Relaxed structures from a DFT study of these cases:
- MoO2Cl2 adsorbed on a full inhibitor layer of butanethiol (bound by BuSH + OH* → C4H9S* + H2O; 3.8 per nm²) on hydroxylated monoclinic HfO2(-111), with 2.3 terminal OH and 2.3 bridging OH per nm²
- the reaction MoO2Cl2 → MoO2Cl* + Cl* at a full inhibitor layer of butanethiol (bound by BuSH + OH* → C4H9S* + H2O; 3.8 per nm²) on hydroxylated monoclinic HfO2(-111), with 2.3 terminal OH and 2.3 bridging OH per nm²
- the reaction O-H* + MoO2Cl2 → O-MoO2Cl* + HCl at a full inhibitor layer of butanethiol (bound by BuSH + OH* → C4H9S* + H2O; 3.8 per nm²) on hydroxylated monoclinic HfO2(-111), with 2.3 terminal OH and 2.3 bridging OH per nm²
- the reaction [C4H9S]* + MoO2Cl2 → Cl* + [C4H9S]MoO2Cl at a full inhibitor layer of butanethiol (bound by BuSH + OH* → C4H9S* + H2O; 3.8 per nm²) on hydroxylated monoclinic HfO2(-111), with 2.3 terminal OH and 2.3 bridging OH per nm²
- MoO2Cl2 adsorbed on a full inhibitor layer of butanethiol (bound by BuSH + OH* → C4H9S* + H2O; 3.8 per nm²), less one molecule per cell, on hydroxylated monoclinic HfO2(-111), with 2.3 terminal OH and 2.3 bridging OH per nm²
- the reaction [C4H9S]* + MoO2Cl2 → Cl* + [C4H9S]MoO2Cl* at a full inhibitor layer of butanethiol (bound by BuSH + OH* → C4H9S* + H2O; 3.8 per nm²), less one molecule per cell, on hydroxylated monoclinic HfO2(-111), with 2.3 terminal OH and 2.3 bridging OH per nm²
- the reaction O-H* + MoO2Cl2 → O-MoO2Cl* + HCl at a full inhibitor layer of butanethiol (bound by BuSH + OH* → C4H9S* + H2O; 3.8 per nm²), less one molecule per cell, on hydroxylated monoclinic HfO2(-111), with 2.3 terminal OH and 2.3 bridging OH per nm²
- the reaction MoO2Cl2 → MoO2Cl* + Cl* at a full inhibitor layer of butanethiol (bound by BuSH + OH* → C4H9S* + H2O; 3.8 per nm²), less one molecule per cell, on hydroxylated monoclinic HfO2(-111), with 2.3 terminal OH and 2.3 bridging OH per nm²

They can include metastable forms and reference structures, such as a clean host or a free molecule. Learned potentials proposed many of the starting structures, and made any amorphous part.

A slab (C20Cl2H52Hf36MoO75S5), relaxed in r2SCAN+rVV10 with the first 45 atoms held:
191
Lattice="11.8704 0 0 -4.9449 11.0328 0 0 0 30" pbc="T T F"
H 5.751 0.775 6.004
H 0.148 4.439 6
H 6.411 8.122 6.001
O 6.536 0.742 6.556
O 0.933 4.409 6.553
O 7.196 8.091 6.554
H 7.313 2.317 6.789
H 1.708 5.995 6.787
H -3.897 9.674 6.787
O 7.827 3.063 7.194
O 2.221 6.74 7.193
O -3.384 10.418 7.194
O 10.59 0.437 7.717
O 4.985 4.115 7.717
O -0.62 7.793 7.717
O 4.18 0.523 7.891
O -1.425 4.201 7.891
O 4.84 7.878 7.891
O 1.743 1.992 8.309
Hf 9.5 2.307 8.263
O 8.008 5.67 8.308
Hf 3.895 5.984 8.263
O 2.403 9.348 8.307
Hf -1.71 9.662 8.263
Hf 6.26 0.164 8.485
O 8.253 0.694 8.528
Hf 3.756 2.563 8.468
Hf 0.655 3.841 8.484
O 2.648 4.372 8.528
Hf -1.849 6.241 8.467
Hf 6.92 7.519 8.484
O -2.957 8.05 8.527
Hf 4.416 9.918 8.467
Hf 0.508 0.409 8.787
Hf 6.774 4.087 8.787
Hf 1.168 7.764 8.787
O 5.817 2.115 9.188
O 0.213 5.793 9.187
O 6.478 9.47 9.187
O -0.555 2.245 9.378
O 5.71 5.923 9.378
O 0.105 9.6 9.378
O 8.502 3.201 9.729
O 2.897 6.879 9.728
O -2.708 10.556 9.728
O 3.716 2.783 10.436
O -1.897 6.463 10.428
O 4.361 10.124 10.435
O 6.62 0.164 10.818
O 1.024 3.85 10.792
O 7.276 7.521 10.796
O 0.193 0.29 10.95
O 0.862 7.658 10.945
O 6.459 3.977 10.954
Hf 5.492 1.987 11.311
Hf -0.108 5.655 11.27
Hf 6.158 9.333 11.281
O -1.394 4.096 11.531
O 4.22 0.409 11.567
Hf -0.28 2.295 11.559
Hf 5.99 5.972 11.606
O 4.882 7.758 11.568
Hf 0.38 9.652 11.61
O 9.625 1.668 11.699
Hf 8.515 3.505 11.732
O 4.028 5.356 11.742
Hf 2.918 7.192 11.74
O -1.584 9.032 11.71
Hf -2.692 10.858 11.739
Hf 8.362 0.107 12.002
Hf 2.774 3.774 11.988
Hf -2.851 7.467 11.982
O 1.77 1.805 12.299
O 8.023 5.489 12.304
O 2.411 9.149 12.337
O 7.242 1.966 12.547
O 1.629 5.652 12.533
O -3.976 9.306 12.54
O -1.055 6.625 12.831
O 4.524 2.91 12.891
O 5.169 10.224 12.86
O -0.245 2.667 13.55
O 6.02 6.337 13.672
O 0.397 9.981 13.665
O 8.845 3.585 13.857
O 3.23 7.243 13.904
O -2.359 10.914 13.855
O 2.414 3.686 14.068
O -3.201 7.328 14.069
O 3.012 11.005 14.078
Hf 1.45 1.698 14.42
Hf 7.786 5.353 14.452
Hf 2.143 9.059 14.474
O 0.244 0.086 14.745
Hf 7.617 1.979 14.719
Hf 2.004 5.647 14.658
Hf -3.534 9.336 14.717
O 6.49 3.796 14.783
Hf -1.079 6.875 14.773
Hf 5.194 10.552 14.797
Hf 4.489 3.244 14.889
O 0.058 5.056 14.912
O 9.711 1.478 14.997
O 0.939 7.452 15.013
O 5.673 1.417 15.064
Hf -1.324 3.477 15.121
O 6.42 8.72 15.14
Hf 4.979 7.219 15.213
O -1.517 8.829 15.21
Hf -0.716 10.906 15.199
O 3.985 5.269 15.368
O 3.219 1.723 15.471
O -2.297 5.378 15.509
O 3.956 9.038 15.483
O 0.349 2.539 16.061
H 0.923 3.107 16.611
S 1.262 10.232 16.722
S 6.789 6.018 16.752
S 8.798 2.602 17.017
S -2.554 10.248 17.06
S 1.798 4.897 17.245
H 7.882 8.136 17.159
H -2.895 6.749 17.266
H 6.372 9.846 17.27
H 10.744 0.499 17.411
O 4.121 7.135 17.38
H 1.323 1.334 17.537
H -0.528 5.243 17.634
C 7.993 7.13 17.557
Cl 4.53 3.44 17.742
H 0.038 8.416 17.726
H 1.79 8.303 18.042
C 0.933 8.979 18.006
C 6.075 10.629 17.979
C 1.583 0.462 18.128
H 4.013 9.956 18.145
H 7.072 3.693 18.311
C 0.352 5.269 18.289
Mo 3.784 5.747 18.364
C 8.118 3.45 18.48
H 8.663 4.386 18.62
H 0.471 6.282 18.674
H 2.349 0.763 18.848
C 4.876 10.146 18.787
C -4.594 10.969 18.86
H -0.07 3.283 19.013
C 7.884 7.151 19.072
H 5.109 9.217 19.315
C 0.74 9.7 19.335
H -0.17 10.309 19.269
H 7.806 1.556 19.415
C 0.251 4.251 19.419
H 7.716 6.137 19.435
H -1.88 7.09 19.427
H 7.004 7.727 19.377
H -2.523 8.713 19.424
O 2.669 6.299 19.495
H -4.328 10.09 19.458
H 1.57 10.4 19.482
H 4.585 10.891 19.53
H 0.043 0.709 19.578
C 8.289 2.508 19.665
H 9.355 2.278 19.791
H 1.247 4.099 19.847
C -2.736 7.692 19.753
Cl 5.333 5.433 20.045
H -1.712 4.774 20.151
H -0.117 8.009 20.351
C -0.689 4.694 20.534
C 0.658 8.761 20.531
H 1.599 8.213 20.627
H 6.647 3.227 20.841
H -0.401 5.698 20.864
C 7.712 3.026 20.975
H 8.173 3.987 21.236
C -2.871 7.628 21.268
H -0.89 2.719 21.406
H 8.791 6.606 21.597
H -3.699 8.254 21.611
C -0.646 3.737 21.716
H -0.59 10.054 21.749
H -1.966 7.965 21.775
C 0.355 9.509 21.822
H 7.411 1.083 21.87
H 1.138 10.238 22.041
C 7.903 2.028 22.109
H 0.352 3.717 22.16
H 8.96 1.812 22.28
H -1.355 4.027 22.493
H 0.287 8.831 22.675
H 7.481 2.395 23.046

A slab (C20Cl2H52Hf36MoO75S5), relaxed in r2SCAN+rVV10 with the first 45 atoms held:
191
Lattice="11.8704 0 0 -4.9449 11.0328 0 0 0 30" pbc="T T F"
H 5.751 0.775 6.004
H 0.148 4.439 6
H 6.411 8.122 6.001
O 6.536 0.742 6.556
O 0.933 4.409 6.553
O 7.196 8.091 6.554
H 7.313 2.317 6.789
H 1.708 5.995 6.787
H -3.897 9.674 6.787
O 7.827 3.063 7.194
O 2.221 6.74 7.193
O -3.384 10.418 7.194
O 10.59 0.437 7.717
O 4.985 4.115 7.717
O -0.62 7.793 7.717
O 4.18 0.523 7.891
O -1.425 4.201 7.891
O 4.84 7.878 7.891
O 1.743 1.992 8.309
Hf 9.5 2.307 8.263
O 8.008 5.67 8.308
Hf 3.895 5.984 8.263
O 2.403 9.348 8.307
Hf -1.71 9.662 8.263
Hf 6.26 0.164 8.485
O 8.253 0.694 8.528
Hf 3.756 2.563 8.468
Hf 0.655 3.841 8.484
O 2.648 4.372 8.528
Hf -1.849 6.241 8.467
Hf 6.92 7.519 8.484
O -2.957 8.05 8.527
Hf 4.416 9.918 8.467
Hf 0.508 0.409 8.787
Hf 6.774 4.087 8.787
Hf 1.168 7.764 8.787
O 5.817 2.115 9.188
O 0.213 5.793 9.187
O 6.478 9.47 9.187
O -0.555 2.245 9.378
O 5.71 5.923 9.378
O 0.105 9.6 9.378
O 8.502 3.201 9.729
O 2.897 6.879 9.728
O -2.708 10.556 9.728
O 3.717 2.785 10.437
O -1.895 6.463 10.428
O 4.359 10.126 10.434
O 6.621 0.167 10.818
O 1.026 3.851 10.794
O 7.275 7.52 10.795
O 0.192 0.291 10.949
O 0.863 7.658 10.947
O 6.46 3.976 10.954
Hf 5.493 1.988 11.312
Hf -0.108 5.654 11.27
Hf 6.156 9.333 11.28
O -1.394 4.095 11.528
O 4.219 0.409 11.562
Hf -0.279 2.296 11.562
Hf 5.99 5.971 11.602
O 4.88 7.758 11.565
Hf 0.379 9.654 11.609
O 9.625 1.669 11.701
Hf 8.517 3.505 11.733
O 4.026 5.356 11.741
Hf 2.917 7.194 11.74
O -1.581 9.03 11.713
Hf -2.693 10.859 11.738
Hf 8.361 0.108 12.002
Hf 2.776 3.772 11.991
Hf -2.85 7.465 11.98
O 1.769 1.804 12.298
O 8.027 5.488 12.302
O 2.407 9.153 12.339
O 1.628 5.65 12.538
O -3.975 9.306 12.532
O 7.242 1.968 12.551
O -1.055 6.617 12.834
O 4.527 2.906 12.897
O 5.163 10.223 12.857
O -0.243 2.674 13.553
O 6.024 6.334 13.66
O 0.398 9.994 13.665
O 8.851 3.589 13.862
O 3.222 7.251 13.898
O -2.357 10.914 13.852
O 2.408 3.68 14.069
O -3.2 7.328 14.067
O 3.011 11.009 14.083
Hf 1.453 1.698 14.42
Hf 7.791 5.357 14.45
Hf 2.138 9.066 14.476
O 0.24 0.088 14.73
Hf 7.623 1.981 14.726
Hf 2.005 5.644 14.655
Hf -3.537 9.338 14.708
O 6.496 3.797 14.794
Hf -1.078 6.875 14.776
Hf 5.192 10.553 14.793
Hf 4.493 3.246 14.897
O 0.063 5.058 14.94
O 9.717 1.479 14.997
O 0.94 7.452 15.003
O 5.686 1.412 15.098
Hf -1.322 3.478 15.131
O 6.413 8.72 15.115
Hf 4.972 7.22 15.19
O -1.514 8.83 15.2
Hf -0.712 10.906 15.2
O 3.984 5.27 15.331
O 3.223 1.722 15.471
O -2.3 5.384 15.522
O 3.948 9.044 15.48
O 0.357 2.539 16.066
H 0.932 3.098 16.622
S 6.763 6.037 16.729
S 1.203 10.178 16.78
S 8.814 2.581 17.033
S -2.595 10.232 17.03
H -3.031 7.12 17.11
H 6.296 9.92 17.142
S 1.819 4.894 17.299
O 4.143 7.138 17.341
H 7.501 8.233 17.372
H 10.672 0.543 17.483
H -0.473 5.434 17.525
H 1.233 1.288 17.554
C 7.856 7.228 17.576
H -0.195 8.408 17.592
Cl 4.539 3.474 17.714
H 1.529 7.984 17.656
C 0.801 8.765 17.874
C 6.011 10.618 17.941
C 1.52 0.408 18.122
H 7.141 3.941 18.085
H 3.964 9.889 18.065
C 0.33 5.319 18.262
C 8.075 3.501 18.419
Mo 3.791 5.796 18.378
H 8.763 4.312 18.67
H 0.508 6.283 18.737
C 4.83 10.042 18.711
H 2.28 0.707 18.848
H -0.272 3.311 18.773
C -4.639 10.849 18.829
H 5.36 0.89 18.975
H -1.757 6.842 19.031
C 7.982 6.987 19.078
H 7.449 1.63 19.245
H 5.088 9.077 19.157
H -1.124 9.962 19.21
C -0.029 4.25 19.285
H 7.806 5.937 19.304
H -4.362 9.91 19.323
H -2.34 8.438 19.424
C 0.845 9.116 19.359
O 2.713 6.45 19.487
H 4.535 10.716 19.518
H 0.014 0.505 19.631
C 7.841 2.582 19.612
C -2.519 7.379 19.61
H 7.2 7.538 19.61
H 1.835 9.512 19.609
H 9.869 1.916 19.84
H -0.957 4.583 19.763
H 1.94 3.622 19.89
H 0.77 8.161 19.893
C -0.257 10.059 19.865
C 5.083 0.492 19.951
Cl 5.334 5.407 20.054
H 7.051 3.022 20.232
H 4.26 1.101 20.335
C 1.026 4.01 20.359
C 9.073 2.334 20.466
H 5.932 0.628 20.623
H 9.448 3.295 20.834
H 1.299 4.965 20.815
H -0.578 9.722 20.856
H 0.282 2.076 21.019
C -2.357 7.064 21.089
H 8.42 0.447 21.32
H -2.543 6.003 21.287
C 0.566 3.043 21.44
H -1.352 7.301 21.443
C 8.797 1.418 21.649
H -3.067 7.635 21.692
H -0.303 3.435 21.974
H 9.697 1.242 22.241
H 1.357 2.87 22.17
H 8.042 1.854 22.309

A slab (C20H52Hf36O73S5), relaxed in r2SCAN+rVV10 with the first 45 atoms held:
186
Lattice="11.8704 0 0 -4.9449 11.0328 0 0 0 30" pbc="T T F"
H 5.751 0.775 6.004
H 0.148 4.439 6
H 6.411 8.122 6.001
O 6.536 0.742 6.556
O 0.933 4.409 6.553
O 7.196 8.091 6.554
H 7.313 2.317 6.789
H 1.708 5.995 6.787
H -3.897 9.674 6.787
O 7.827 3.063 7.194
O 2.221 6.74 7.193
O -3.384 10.418 7.194
O 10.59 0.437 7.717
O 4.985 4.115 7.717
O -0.62 7.793 7.717
O 4.18 0.523 7.891
O -1.425 4.201 7.891
O 4.84 7.878 7.891
O 1.743 1.992 8.309
Hf 9.5 2.307 8.263
O 8.008 5.67 8.308
Hf 3.895 5.984 8.263
O 2.403 9.348 8.307
Hf -1.71 9.662 8.263
Hf 6.26 0.164 8.485
O 8.253 0.694 8.528
Hf 3.756 2.563 8.468
Hf 0.655 3.841 8.484
O 2.648 4.372 8.528
Hf -1.849 6.241 8.467
Hf 6.92 7.519 8.484
O -2.957 8.05 8.527
Hf 4.416 9.918 8.467
Hf 0.508 0.409 8.787
Hf 6.774 4.087 8.787
Hf 1.168 7.764 8.787
O 5.817 2.115 9.188
O 0.213 5.793 9.187
O 6.478 9.47 9.187
O -0.555 2.245 9.378
O 5.71 5.923 9.378
O 0.105 9.6 9.378
O 8.502 3.201 9.729
O 2.897 6.879 9.728
O -2.708 10.556 9.728
O 3.713 2.784 10.431
O -1.899 6.468 10.427
O 4.366 10.135 10.44
O 6.625 0.157 10.812
O 1.016 3.838 10.779
O 7.281 7.524 10.792
O 6.464 3.974 10.947
O 0.861 7.666 10.946
O 0.196 0.294 10.951
Hf 5.499 1.978 11.291
Hf -0.106 5.654 11.276
Hf 6.154 9.334 11.288
O -1.393 4.09 11.536
O 4.221 0.411 11.56
Hf -0.278 2.294 11.566
Hf 5.999 5.969 11.561
O 4.878 7.761 11.568
Hf 0.382 9.654 11.614
O 9.63 1.663 11.716
Hf 8.52 3.496 11.738
O 4.039 5.357 11.732
Hf 2.902 7.18 11.746
O -1.581 9.039 11.725
Hf -2.692 10.87 11.74
Hf 8.363 0.101 12.013
Hf 2.753 3.799 11.977
Hf -2.846 7.469 11.986
O 1.763 1.815 12.313
O 8.036 5.475 12.312
O 2.414 9.153 12.35
O 7.242 1.954 12.537
O 1.625 5.642 12.502
O -3.969 9.319 12.538
O -1.068 6.62 12.833
O 4.52 2.909 12.858
O 5.176 10.229 12.881
O -0.251 2.676 13.57
O 6.073 6.371 13.597
O 0.413 10.013 13.669
O 8.861 3.578 13.877
O 3.205 7.229 13.899
O -2.352 10.946 13.868
O 2.418 3.696 14.056
O -3.202 7.331 14.077
O 3.051 11.006 14.112
Hf 1.462 1.73 14.445
Hf 7.798 5.357 14.456
Hf 2.142 9.047 14.485
Hf 7.636 1.973 14.746
Hf -3.53 9.357 14.712
O 0.248 0.118 14.775
Hf 4.504 3.248 14.8
O 6.501 3.795 14.753
Hf 2.013 5.63 14.782
Hf -1.086 6.874 14.777
Hf 5.196 10.553 14.829
O 0.044 5.063 14.895
Hf 5.002 7.208 15.05
O 0.92 7.461 14.968
O 5.685 1.423 15.086
O 9.744 1.495 15.107
Hf -1.305 3.484 15.139
O 6.423 8.741 15.087
O -1.511 8.841 15.188
Hf -0.707 10.912 15.203
O 4.091 5.256 15.277
O 3.246 1.759 15.514
O 3.96 8.992 15.525
O -2.327 5.384 15.553
O 0.413 2.651 16.09
H 1.006 3.308 16.53
S 6.524 6.063 16.735
S 1.215 10.152 16.748
S 8.519 2.534 17.099
S -2.597 10.2 17.068
H 10.75 0.525 17.275
S 2.09 5.127 17.29
H -0.327 5.357 17.329
H 7.957 7.939 17.35
H 6.25 9.822 17.284
H 1.307 1.311 17.482
H -0.125 8.29 17.463
H 6.529 3.751 17.695
H 8.606 6.36 17.804
C 7.7 6.973 17.785
H 1.583 8.086 17.911
C 0.752 8.796 17.876
C 5.993 10.683 17.917
C 1.527 0.442 18.095
C 0.456 5.293 18.094
H 3.889 10.136 18.073
C 7.316 3.261 18.264
H 0.04 3.217 18.526
H 6.244 1.431 18.587
H 0.453 6.242 18.629
C 4.735 10.372 18.721
H 2.279 0.738 18.832
H 7.823 4.042 18.84
C -4.68 11.005 18.81
H -1.941 4.743 19.049
C 0.123 4.167 19.064
H -0.382 10.095 19.132
C 6.714 2.216 19.19
C 7.134 7.154 19.185
H 6.32 7.886 19.151
C 0.437 9.375 19.246
H 9.394 0.2 19.33
H 4.897 9.525 19.392
H -4.457 10.134 19.434
H -0.03 0.774 19.499
H 4.928 3.37 19.522
H 6.683 6.215 19.525
H 1.302 9.938 19.615
H 7.499 1.727 19.776
H 0.94 4.048 19.785
C -1.189 4.448 19.791
H -0.784 7.716 19.842
H -3.128 8.46 19.777
H 9.959 2.419 19.899
C 5.682 2.846 20.122
C 8.2 7.598 20.181
H -2.929 6.798 20.285
C 0.033 8.313 20.26
H 4.477 1.072 20.421
H 0.87 7.624 20.425
H -1.056 5.31 20.455
C 10.168 3.251 20.576
H 6.169 3.612 20.736
C 5.001 1.821 21.019
H 9.246 3.485 21.112
H -0.965 2.913 21.31
H -1.266 9.581 21.441
C 7.61 7.935 21.543
H 6.895 8.758 21.467
H 5.73 1.292 21.638
C -0.408 8.918 21.585
H 4.273 2.288 21.684
H 7.079 7.076 21.961
H 0.393 9.51 22.033
H -0.697 8.147 22.302
H -3.486 8.229 22.254

A slab (C20H52Hf36O73S5), relaxed in r2SCAN+rVV10 with the first 45 atoms held:
186
Lattice="11.8704 0 0 -4.9449 11.0328 0 0 0 30" pbc="T T F"
H 5.751 0.775 6.004
H 0.148 4.439 6
H 6.411 8.122 6.001
O 6.536 0.742 6.556
O 0.933 4.409 6.553
O 7.196 8.091 6.554
H 7.313 2.317 6.789
H 1.708 5.995 6.787
H -3.897 9.674 6.787
O 7.827 3.063 7.194
O 2.221 6.74 7.193
O -3.384 10.418 7.194
O 10.59 0.437 7.717
O 4.985 4.115 7.717
O -0.62 7.793 7.717
O 4.18 0.523 7.891
O -1.425 4.201 7.891
O 4.84 7.878 7.891
O 1.743 1.992 8.309
Hf 9.5 2.307 8.263
O 8.008 5.67 8.308
Hf 3.895 5.984 8.263
O 2.403 9.348 8.307
Hf -1.71 9.662 8.263
Hf 6.26 0.164 8.485
O 8.253 0.694 8.528
Hf 3.756 2.563 8.468
Hf 0.655 3.841 8.484
O 2.648 4.372 8.528
Hf -1.849 6.241 8.467
Hf 6.92 7.519 8.484
O -2.957 8.05 8.527
Hf 4.416 9.918 8.467
Hf 0.508 0.409 8.787
Hf 6.774 4.087 8.787
Hf 1.168 7.764 8.787
O 5.817 2.115 9.188
O 0.213 5.793 9.187
O 6.478 9.47 9.187
O -0.555 2.245 9.378
O 5.71 5.923 9.378
O 0.105 9.6 9.378
O 8.502 3.201 9.729
O 2.897 6.879 9.728
O -2.708 10.556 9.728
O 3.705 2.784 10.426
O -1.884 6.482 10.435
O 4.367 10.142 10.431
O 6.62 0.151 10.789
O 1.024 3.861 10.793
O 7.284 7.514 10.803
O 0.193 0.297 10.945
O 6.461 3.982 10.954
O 0.864 7.659 10.952
Hf 5.502 1.974 11.278
Hf -0.108 5.661 11.282
Hf 6.157 9.333 11.285
O 4.215 0.404 11.548
O -1.392 4.091 11.512
O 4.881 7.762 11.542
Hf -0.273 2.301 11.554
Hf 5.994 5.975 11.614
Hf 0.383 9.653 11.592
O 9.65 1.669 11.737
Hf 8.514 3.5 11.741
O 4.026 5.362 11.739
Hf 2.92 7.199 11.74
O -1.576 9.026 11.743
Hf -2.699 10.859 11.739
Hf 8.36 0.115 11.99
Hf 2.761 3.792 11.984
Hf -2.852 7.462 12.001
O 1.75 1.807 12.308
O 8.045 5.479 12.312
O 2.417 9.171 12.339
O 7.244 1.953 12.496
O -3.978 9.307 12.526
O 1.635 5.665 12.56
O 4.499 2.884 12.83
O -1.072 6.561 12.875
O 5.16 10.223 12.863
O -0.217 2.769 13.572
O 0.431 10.037 13.637
O 6.06 6.374 13.651
O 8.882 3.556 13.881
O 3.269 7.295 13.88
O -2.367 10.938 13.858
O 8.024 0.014 14.093
O 2.381 3.679 14.059
O -3.197 7.339 14.099
Hf 1.491 1.72 14.442
Hf 7.799 5.357 14.452
Hf 2.169 9.076 14.473
O 0.217 0.138 14.659
O 6.512 3.781 14.692
Hf 2.072 5.693 14.701
Hf -3.573 9.349 14.735
Hf 7.642 1.985 14.766
Hf 4.527 3.206 14.77
Hf -1.063 6.898 14.81
O 0.921 7.501 14.818
Hf 5.179 10.594 14.801
O 5.696 1.369 14.978
Hf -1.25 3.496 15.114
O 4.094 5.164 15.102
Hf -0.691 10.904 15.112
O 9.753 1.548 15.227
O 0.172 5.114 15.193
Hf 4.952 7.219 15.206
O 6.381 8.78 15.192
O -1.524 8.87 15.214
O 3.257 1.74 15.505
O -2.272 5.346 15.498
O 3.939 9.093 15.534
O 0.408 2.565 16.126
H 0.934 3.084 16.743
S 6.709 5.976 16.734
S 0.994 10.071 16.812
H 5.379 3.668 17.023
S 3.261 6.478 17.105
H -3.231 7.383 17.106
S -2.963 10.2 17.071
H 0.103 0.697 17.186
S 8.15 2.322 17.213
H 5.15 1.917 17.389
H -0.835 8.636 17.447
C 7.756 7.124 17.692
H 0.733 7.819 17.656
C 5.399 2.893 17.809
H 7.191 8.041 17.842
C 0.189 8.754 17.805
C -4.442 10.961 17.844
H 2.684 8.707 17.868
H 6.689 10.154 17.922
H 5.093 8.541 18.045
H 9.019 4.748 18.123
C 3.112 7.82 18.331
C 6.818 2.864 18.35
H 3.402 3.443 18.351
H -1.682 6.002 18.467
H 7.085 3.857 18.72
C 4.36 3.284 18.859
C 9.303 5.494 18.872
C 4.478 8.196 18.884
C 8.182 6.513 19.018
H 2.448 7.471 19.123
C 0.765 0.503 19.227
H 1.477 1.334 19.153
H 6.879 2.167 19.189
H 4.628 4.256 19.286
H 4.982 7.318 19.303
C 0.18 9.193 19.261
H -0.419 10.106 19.339
H 3.895 1.278 19.527
H 7.313 6.052 19.504
H 3.797 10.138 19.51
H -0.18 0.932 19.587
H 1.193 9.464 19.576
H 8.503 7.329 19.678
H -1.396 7.872 19.855
C 4.38 9.309 19.929
H -2.677 10.176 19.944
C 4.181 2.243 19.956
H -1.406 4.087 20.052
H 0.205 7.212 20.113
H 5.381 9.709 20.118
C 9.654 4.807 20.182
C -0.389 8.132 20.192
H -4.315 9.626 20.2
C -3.674 10.516 20.241
H 5.094 2.092 20.535
H 8.792 4.263 20.577
H 3.398 2.545 20.654
H -1.906 5.531 20.94
H 2.764 8.453 21.115
C 3.774 8.847 21.248
C -0.437 8.602 21.639
C 1.3 0.031 21.66
H 1.97 0.89 21.735
H 4.378 8.054 21.696
H -1.032 9.514 21.729
H 0.305 0.361 21.97
H 0.564 8.827 22.014
H 3.711 9.666 21.967
H -0.878 7.849 22.294
H -3.305 10.314 22.375
